Crystal  Space group  System  Functional  Remark  Mean outward shift of the defect site's first shell of neighbours [Å]  Largest shift of a host atom [Å]
orthorhombic tantalum tungsten sulfide TaW3S8  Imm2  neutral W monovacancy (site 2 of 2), supercell size: 24 atoms  r2SCAN+D3(BJ)  -  0.056  0.127
orthorhombic TiNi2CuAl2 intermetallic  Amm2  neutral Al monovacancy (next to 4 Al, 2 Cu, 6 Ni and 2 Ti), supercell size: 24 atoms  r2SCAN  -  0.006  0.443
orthorhombic WMo11 intermetallic  Immm  neutral Mo monovacancy (site 5 of 5), supercell size: 24 atoms  r2SCAN  -  -0.017  0.022
trigonal AuCu5Sn3Bi3 intermetallic  P3m1  neutral Cu monovacancy (site 4 of 5), supercell size: 36 atoms  r2SCAN  -  -0.059  0.078
orthorhombic lead iron niobium oxide Pb2FeNbO6  Amm2  neutral Pb monovacancy, supercell size: 30 atoms  PBEsol  not the ground state  0.092  0.275
triclinic hafnium zirconium oxide Hf3ZrO  P1  neutral Zr monovacancy (13-fold site), supercell size: 30 atoms  r2SCAN  -  0.052  0.098
hexagonal Ca3SiO5 (C3S)  P63mc  neutral O monovacancy (site 3 of 3), supercell size: 36 atoms  HSE06  -  -0.142  0.150
Y4SiSe3  I4/mmm  neutral Si vacancy, 32-atom cell  r2SCAN  -  0.102  0.107
orthorhombic tantalum titanium carbide TaTi3C4  Cmmm  neutral Ta monovacancy, supercell size: 48 atoms  r2SCAN  -  0.067  0.085
monoclinic C1 Mo6 N3 Ti2  C2  neutral N monovacancy (next to 6 Mo), supercell size: 36 atoms  r2SCAN  -  -0.085  0.301
Pd3AgCu2  P4/mmm  neutral Cu-on-Pd antisite (8-fold site), 24-atom cell  r2SCAN  -  -0.060  0.060
trigonal C1 Hf1 N1 Zr1  P3m1  neutral Zr-on-Hf antisite defect (site 1 of 3), supercell size: 36 atoms  r2SCAN  -  0.022  0.026
RbSO2H  C2/m  neutral Rb vacancy (10-fold site), 40-atom cell  r2SCAN  -  0.073  0.314
tetragonal ScVPd14 intermetallic  P4/mmm  neutral Pd monovacancy (site 3 of 5), supercell size: 32 atoms  r2SCAN  -  -0.030  0.033
Y7Au2Te2  Imm2  neutral Te vacancy (8-fold site), 33-atom cell  r2SCAN  -  -0.046  0.076
Y4Rh3Au  P4/mmm  neutral Au-on-Rh antisite (site 1 of 2), 32-atom cell  r2SCAN  -  0.047  0.048
trigonal scandium indium nitride ScIn2N3  P3m1  neutral In monovacancy (site 2 of 2), supercell size: 24 atoms  HSE06  -  0.224  0.290
Ni4AuGa3  P4/mmm  neutral Au-on-Ga antisite (site 1 of 3), 32-atom cell  r2SCAN  -  0.106  0.110
rhombohedral C2 Cd1 Ni1 O6  R-3  neutral Cd monovacancy, supercell size: 40 atoms  r2SCAN  -  0.107  0.203
Ga3Al2P2Sb3  Cm  neutral P-on-Sb antisite (site 1 of 3), 30-atom cell  r2SCAN  -  -0.206  0.214
ScZr6N8  Fm-3m  neutral N vacancy (6-fold site), 30-atom cell  r2SCAN  -  0.056  0.064
triclinic Ta8Nb5 intermetallic  P-1  neutral Ta-on-Nb antisite defect (site 3 of 3), supercell size: 26 atoms  r2SCAN  -  0.011  0.024
rhombohedral Sc4AgZn2Al intermetallic  R-3m  neutral Zn monovacancy, supercell size: 32 atoms  r2SCAN  -  -0.017  0.103
hP16-WB3  P63/mmc  neutral W vacancy (site 2 of 2), 48-atom cell  r2SCAN  -  -0.022  0.035
Ag3In5  Pmm2  neutral In vacancy (site 4 of 5), 32-atom cell  PBEsol  -  -0.236  0.573
monoclinic WCu4 intermetallic  Pm  neutral Cu monovacancy (next to 8 Cu and 2 W), supercell size: 30 atoms  r2SCAN  -  -0.217  1.315
tetragonal IrCuAl6 intermetallic  P4/mmm  neutral Al-on-Ir antisite defect, supercell size: 32 atoms  r2SCAN  -  0.033  0.195
tetragonal Ag6ZnGa intermetallic  P4/mmm  neutral Zn monovacancy, supercell size: 32 atoms  r2SCAN  -  -0.012  0.056
monoclinic cesium potassium copper phosphide CsK3Cu2P2  Pm  neutral K monovacancy (next to 2 Cs, 4 Cu, 5 K and 4 P), supercell size: 32 atoms  r2SCAN  -  -0.231  2.775
tetragonal Rh4PdAl5 intermetallic  P4/mmm  neutral Rh monovacancy (site 1 of 2), supercell size: 40 atoms  r2SCAN  -  -0.072  0.074
triclinic BaPt2InSn intermetallic  P-1  neutral Sn-on-In antisite defect, supercell size: 30 atoms  r2SCAN  -  -0.035  0.043
Co3NiGe8  C2  neutral Co vacancy (site 3 of 3), 36-atom cell  r2SCAN  -  -0.010  0.141